Computed values

HSE12 predicts that Vac(La)× in La₂Ni₂Zn (Immm) (30-atom cell) has a density of states within about 0.4 eV of the Fermi level of 0.508 states/eV per atom.
r²SCAN+D3(BJ)-ATM+SOC predicts that As(P)× in AsGa₄P₂Sb (P4̄m2) (32-atom cell) has a theoretical widest gap near the Fermi level of 0.727 eV and a theoretical gap between filled and empty levels of 0.727 eV.
HSEsol gives an AuKSe(010) slab (Cmcm) (12.2 Å film) an ionization energy of 4.94 eV.
evGW0@r²SCAN gives I(Cl) (2-fold site) in BrCl₃W (C2/m) (2.78% I) a theoretical widest gap near the Fermi level of 1.484 eV and a theoretical gap between filled and empty levels of 1.484 eV.
r2SCAN meta-GGA predicts that Ba₂Cu₃O₆Sm (P4/mmm) has a density of states within about 0.4 eV of the Fermi level of 0.579 states/eV per atom, a spin polarisation near the Fermi level of 39.50 % and a largest spin moment on one atom of 4.885 μB.
r2SCAN meta-GGA predicts that AsHgMg (P1̄) has a volume of 26.4 Å³/atom.
DFT (PBEsol) gives an ilmenite-type magnesium metagermanate(101̄1) slab (R3̄) (4.1 Å film) an electron affinity of 2.60 eV.
vdW-DF3-opt1 predicts that HfTaZr (P3m1) has a density of states within about 0.4 eV of the Fermi level of 1.346 states/eV per atom.
PBEsol+D3 gives the (11-20) surface of Hg3ZnTe4 (R3m) (6.8 Å film) an electron affinity of 3.70 eV.
SevenNet-l3i5 (machine-learned potential) predicts that the (110) surface of VRh3Ga2 (P4/mmm) (6.0 Å film) has a surface energy of 1.65 J/m2.
DFT (PBEsol) predicts that BaCs₂S₄Sn₂ (C2/m) has a theoretical widest gap near the Fermi level of 0.830 eV and a theoretical gap between filled and empty levels of 0.830 eV.
HSE06 hybrid DFT gives Ge₃Nb₅Ti (R3) a volume of 18.0 Å³/atom.